Simulation summary

formula & space group & method & Tl 6s electron count per atom (filled states) & VBM-referenced center of mass of the occupied Tl 6s partial DOS [eV] & Tl 6p electron count per atom (filled states) & In 5s electron count per atom (filled states) & VBM-referenced center of mass of the occupied In 5s partial DOS [eV] & In 5p electron count per atom (filled states) \\
\hline
monoclinic PaIn2TlBr8 & P2/m, monoclinic & r2SCAN+rVV10 & 2.0 & -4.37 & 0.8 & 1.9 & -2.55 & 0.9 \\